{"compound": "ordered In0.5Al0.5Sb", "space_group": "R3m", "method": "r²SCAN", "lattice parameter a [Å]": 4.501, "c-axis length [Å]": 22.07, "mass density [g/cc]": 4.957, "⟨dNN⟩ [Å]": 2.715, "shortest Al nearest-neighbour distance [Å]": 2.670, "maximum first-shell bond length around aluminum [Å]": 2.726}
{"compound": "TlGaFe6", "space_group": "P4/mmm", "method": "optB86b-vdW", "density of states within about 0.2 eV of the Fermi energy [states/eV per atom]": 0.475, "degree of spin polarisation around EF [%]": -55.14, "largest single-site spin moment (m_max) [μ_B]": 2.448}
{"compound": "Cr3Fe2O12", "space_group": "P2_1/c", "method": "r2SCAN+rVV10", "remark": "not the ground state", "net magnetic moment μ [μ_B/atom]": 0.6}
{"compound": "V5S8", "space_group": "C2/m", "method": "PBEsol+DMFT", "calculated Eg [eV]": 0.0}
{"compound": "Nb2CSe2", "space_group": "R-3m", "system": "initial space group R-3m", "method": "rVV10", "remark": "without LO-TO splitting", "highest phonon wavenumber at q = 0 (without LO–TO splitting) [1/cm]": 537}
{"compound": "AlCuTi4", "space_group": "P4/mmm", "method": "MACE-MPA-0 (machine-learned potential)", "volume [Å^3/atom]": 16}
{"compound": "Hf6C2B", "space_group": "P-31m", "system": "ordering with P-31m symmetry, 33% of pairs unlike", "method": "MS0", "remark": "doubtful: it includes the strain energy of another functional's geometry", "configurational energy relative to the ordered P-31m structure containing 67% unlike pairs [meV atom⁻¹]": 16.64}
{"compound": "CuAg8Sb3", "space_group": "P3m1", "method": "HISS", "volume [Å^3/atom]": 20}
{"compound": "Pd3In4", "space_group": "C2/m", "method": "r²SCAN", "density of states within about 0.2 eV of the Fermi energy [states/eV per atom]": 0.364}
{"compound": "Ag2GaBSe4", "space_group": "Ama2", "method": "SevenNet-0 (machine-learned potential)", "volume [Å^3/atom]": 23}
{"compound": "ordered Rb0.5K0.5CuC2", "space_group": "P-4m2", "method": "HSE06", "calculated Eg [eV]": 3.3}
{"compound": "TeAsCl", "space_group": "P3m1", "method": "HSE06+D3", "compression modulus [GPa]": 25}
{"compound": "NbFePb2O6", "space_group": "Fm-3m", "method": "r2SCAN+SOC", "remark": "not the ground state", "net magnetic moment μ [μ_B/atom]": 0.5}
{"compound": "Cd3Ti5", "space_group": "Cmmm", "method": "r²SCAN", "volume [Å^3/atom]": 18}
{"compound": "Mg4TiSnO8", "space_group": "P-1", "method": "rigid-ion Morse (force field)", "compression modulus [GPa]": 142}
{"compound": "AuGaTe2", "space_group": "R-3m", "method": "HSE06", "remark": "doubtful: it includes the strain energy of another functional's geometry", "E_form [eV per atom]": -0.1}